Calculated properties

- CaAgVO4 [Pnma, no. 62]: r2SCAN meta-GGA bulk modulus 92 GPa
- Heusler Co2FeSn [Fm-3m, no. 225]: r2SCAN meta-GGA bulk modulus 182 GPa
- Na2SO3 [P-3]: r2SCAN meta-GGA bulk modulus 47 GPa
- Ta8Ru [R-3, no. 148]: r2SCAN+rVV10 bulk modulus 220 GPa
- Al2BiSb [I-42d, no. 122]: r2SCAN+rVV10 bulk modulus 52 GPa
- AuSb [P63/mmc]: r2SCAN+rVV10 bulk modulus 101 GPa
- Mg3TaRh4 [Pmmm, no. 47]: r2SCAN meta-GGA bulk modulus 147 GPa
- Sc3Se4 [R-3m, no. 166]: r2SCAN meta-GGA bulk modulus 32 GPa
- Ti5Si [R32, no. 155]: r2SCAN meta-GGA bulk modulus 129 GPa
- SrNd4Si3O13 [P6_3, no. 173]: r2SCAN meta-GGA bulk modulus 134 GPa
- Ti3CoN [Cmcm]: r2SCAN meta-GGA bulk modulus 186 GPa
- Zr4Rh2N [Fd-3m]: r2SCAN meta-GGA bulk modulus 176 GPa
- Y2MgTe4 [Fd-3m, no. 227]: r2SCAN meta-GGA bulk modulus 43 GPa
- Sc4TiN5 [I4/m, no. 87]: GGA-PBEsol bulk modulus 230 GPa
- Dy2CO [R-3m, no. 166]: r2SCAN meta-GGA bulk modulus 143 GPa
- CuAgZn2 [Fm-3m, no. 225]: r2SCAN meta-GGA bulk modulus 120 GPa